Simulation summary

Calculations on CuP2Se (Pbca, No. 61) with hybrid DFT (HSE06) yield a calculated E_g^dir of 1.61 eV and a calculated E_g (with SOC) of 1.52 eV.
With DFT (r2SCAN), we obtain for the (111) surface of Fe3Co (P4/mmm) a vacuum work function of 4.9 eV.
Calculations on CuY2KS4 (Cmcm, No. 63) with DFT (r2SCAN) yield a calculated band-gap energy of 1.2 eV.
With hybrid DFT (HSE06), we obtain for IrSbTe (P2_13, No. 198) a calculated E_g^dir of 1.61 eV.
Calculations on β-B2O3(110) (Cmc2_1, No. 36) with DFT (r2SCAN) yield a surface energy σ of 0.6 J/m2. Measurements on B2O3 (phase not stated) find a mean surface energy of 0.096 J/m² (solid).
Calculations on Y2Hf2N3 (C2/m) with DFT (r2SCAN) yield a formation energy from the elements of -1.7 eV/atom.
With r2SCAN, harmonic, we obtain for Au2Gd5Te (I4/mcm, No. 140) a lowest zone-centre optical mode frequency calculated with r2SCAN (negative if imaginary) of 41 cm⁻¹, a highest optical phonon frequency at the Gamma point calculated with r2SCAN without LO/TO splitting of 121 cm⁻¹, an ω_min at cell-doubling q-points (r2SCAN, negative if imaginary) of 29 cm⁻¹, a max. imag. phonon freq. (r2SCAN, listed as negative, 0 if none) of 0 cm⁻¹, a phonon cutoff frequency from r2SCAN of 122 cm⁻¹ and a r²SCAN mean phonon frequency of 79 cm⁻¹.
With r2SCAN+DMFT at 600 K, we obtain for Y3VO6 (Ia-3) (double counting: following, bands: r2scan, kelvin: 600) a DMFT fractional weight of one magnetic ion species in the states at the poorer gap edge of 85 %.
With r2SCAN+U, we obtain for CrNaRb2F6 (Fm-3m, No. 225) a formation energy from the elements of -3.2 eV/atom.
Calculations on the (111) surface plane of awaruite (Ni3Fe) with PET-MAD, on structures that it relaxed and DFT didn't (remark: on (111), with the saddle 0.85 eV below the gas) yield an activation energy for dissociative chemisorption of H2(g) (ML potential energies and geometries) of 0.00 eV.
Calculations on MgCaSrP2 (Cmc2_1, No. 36) with r2SCAN+rVV10 yield a magnetization M of 0.0 μB per atom.
Calculations on ZrSrN2 (R-3m, No. 166) with hybrid DFT (HSE06) yield a calculated band-gap energy of 1.2 eV.
Calculations on GaNiV (P6_3/mmc, No. 194) with DFT (PBEsol) yield an atomic volume of 12 Å³ per atom.
With derived from diffusion Monte Carlo on cohesion (with LDA's fixed nodes) and from the RPA on formation and cohesion (on r2SCAN's orbitals), we obtain for Mg2PN3 (Cmc21) a cohesive-energy deficit in the random-phase approximation (RPA) of 0.15 eV/atom.
Calculations on MnAg6F12(01-12) (R-3, No. 148) with DFT (r2SCAN) yield a surface energy σ of 0.3 J/m2.
With DFT (PBEsol), we obtain for InVTi2 (P4/mmm, No. 123) a formation energy from the elements of -0.1 eV/atom.
Calculations on the (20-1) surface of In2AlAsS3 (Cm) with r2SCAN+rVV10 (remark: perhaps lowered by a distortion) yield a surface energy σ of 0.6 J/m2.
Calculations on SbAsTe3 (C2/m, No. 12) with hybrid DFT (HSE06) yield a calculated band-gap energy of 0.5 eV.
With r2SCAN+rVV10, we obtain for HfGeO4(001) (I4_1/a, No. 88) a surface energy σ of 1.4 J/m2.
Calculations on SnBe2GeP4 (I-4, No. 82) with the RPA on formation and cohesion (on r2SCAN's orbitals) yield a cohesive energy E_coh from ACFDT-RPA of 3.73 eV/atom.
With diffusion Monte Carlo on cohesion (with LDA's fixed nodes, against r2SCAN), we obtain for Sc2Ba3S6 (I4/mmm, No. 139) a change in cohesive energy on going from DFT to diffusion QMC of -0.09 eV/atom.
With DFT (r2SCAN), we obtain for AgMgGaTe3 (Cm) a density of 5.08 g/cm^3, an energy relative to competing phases of 29 meV/atom and an atomisation energy per atom of 2.92 eV/atom.
With DFT (r2SCAN), we obtain for Ga2Sc4O9 (P2_1/c, No. 14) a formation energy from the elements of -3.2 eV/atom.
Calculations on AuPdLa(111) (Cmcm, No. 63) with DFT (r2SCAN) yield a vacuum work function of 3.2 eV.